First-principles data

formula  symmetry  system  theory  remark  result
ordered Ge0.25Si0.75  P-4m2, no. 115  (001) in-plane biaxial strain of -2.4%  Tersoff (force field)  -  energy relative to the unstrained cell 11.18 meV/atom; mean in-plane stress, positive in tension -3.659 GPa
cubic zinc monosulfide  -  (001) in-plane biaxial strain of -2%  MACE-MPA-0 (machine-learned potential)  -  energy relative to the unstrained cell 4.012 meV/atom; mean in-plane stress, positive in tension -1.631 GPa
vacancy-ordered double perovskite cesium titanium(IV) chloride  -  (001) biaxial strain, ε∥ = +1.6%, ε⊥ = 0  r2SCAN  -  energy relative to the unstrained cell 0.493 meV/atom; mean in-plane stress, positive in tension 0.415 GPa
antifluorite dilithium sulfide  Fm-3m, no. 225  +1.5% shear deformation between [110] and [001]  revPBE  -  energy relative to the unstrained cell 0.316 meV/atom; shear stress 0.424 GPa
β1-AlCu3  -  (001) biaxial strain, ε∥ = +2.4%, ε⊥ = 0  EAM (force field)  -  energy relative to the unstrained cell 17.63 meV/atom; mean in-plane stress, positive in tension 9.212 GPa
O3-sodium cobalt oxide  R-3m, no. 166  (0001) in-plane biaxial strain of -0.5%  PET-OMAD-S (machine-learned potential)  -  energy relative to the unstrained cell 0.467 meV/atom; mean in-plane stress, positive in tension -1.630 GPa
zinc-blende ZnSe  F-43m, no. 216  (001) in-plane biaxial strain of -0.8%  PBE+D3  -  energy relative to the unstrained cell 0.774 meV/atom; mean in-plane stress, positive in tension -0.622 GPa
ZnO  F-43m  -4.5% uniaxial strain along [111]  PBEsol+D3(BJ)  -  energy relative to the unstrained cell 9.804 meV/atom; uniaxial stress, positive in tension -5.878 GPa
beta′-AgMg  -  (001) biaxial strain, ε∥ = +4.5%, ε⊥ = 0  PET-MAD-S 1.6 (machine-learned potential)  -  energy relative to the unstrained cell 28.13 meV/atom; mean in-plane stress, positive in tension 5.090 GPa
hexagonal lanthanum sesquioxide  P-3m1, no. 164  +0.5% [11-20] uniaxial strain  PBEsol  -  energy relative to the unstrained cell 0.110 meV/atom; uniaxial stress, positive in tension 0.467 GPa
SiC (carborundum)  P3m1, no. 156  uniaxial ε_[1-100] = +2%, ε⊥ = 0  PET-OMAD-S (machine-learned potential)  -  energy relative to the unstrained cell 6.054 meV/atom; uniaxial stress, positive in tension 8.763 GPa
AlScYN3  P3m1, no. 156  (0001) in-plane biaxial strain of -3%  r2SCAN  -  energy relative to the unstrained cell 33.12 meV/atom; mean in-plane stress, positive in tension -15.88 GPa
rock-salt CaS  Fm-3m  +0.8% biaxial strain in the (111) plane  PBEsol  -  energy relative to the unstrained cell 1.016 meV/atom; mean in-plane stress, positive in tension 0.916 GPa
Al2GaP2Sb  P3m1, no. 156  +3% [0001] uniaxial strain  PET-OMat-S (machine-learned potential)  -  energy relative to the unstrained cell 7.888 meV/atom; uniaxial stress, positive in tension 3.463 GPa
w-boron nitride  P63mc, no. 186  (10-10) in-plane biaxial strain of -3.6%  non-SCC DFTB (tight binding)  -  energy relative to the unstrained cell 42.68 meV/atom; mean in-plane stress, positive in tension -32.86 GPa
zinc-blende GaAs  F-43m  +1.5% biaxial strain in the (111) plane  MS2  -  energy relative to the unstrained cell 5.460 meV/atom; mean in-plane stress, positive in tension 2.384 GPa
half-Heusler AlLiSi  -  (110) in-plane biaxial strain of +2%  PBEsol+D3(BJ)  -  energy relative to the unstrained cell 6.612 meV/atom; mean in-plane stress, positive in tension 3.115 GPa
zinc-blende boron monophosphide  -  uniaxial ε_[111] = +1.5%, ε⊥ = 0  MACE-MPA-0 (machine-learned potential)  -  energy relative to the unstrained cell 2.734 meV/atom; uniaxial stress, positive in tension 4.950 GPa
ordered In0.5Ga0.5N  R3m, no. 160  uniaxial ε_[0001] = +3.6%, ε⊥ = 0  PET-OMat-S (machine-learned potential)  -  energy relative to the unstrained cell 15.81 meV/atom; uniaxial stress, positive in tension 9.885 GPa
zinc-blende AlP  F-43m  +2% biaxial strain in the (001) plane, other dimensions held  PBEsol  -  energy relative to the unstrained cell 9.467 meV/atom; mean in-plane stress, positive in tension 3.585 GPa
B1 calcium monoselenide  -  (001) in-plane biaxial strain of +2%  PBE+D3  -  energy relative to the unstrained cell 7.713 meV/atom; mean in-plane stress, positive in tension 2.270 GPa
B2NAs  P-4m2  +1.5% uniaxial strain along [110]  PET-OMat-S (machine-learned potential)  -  energy relative to the unstrained cell 2.198 meV/atom; uniaxial stress, positive in tension 4.937 GPa
fluorite-type Ga2Pt  -  (110) in-plane biaxial strain of -1%  LDA  doubtful  energy relative to the unstrained cell 1.558 meV/atom
ordered Mg0.5Zn0.5Se  R-3m, no. 166  uniaxial ε_[0001] = -3.6%, ε⊥ = 0  PBE  -  energy relative to the unstrained cell 10.70 meV/atom; uniaxial stress, positive in tension -4.717 GPa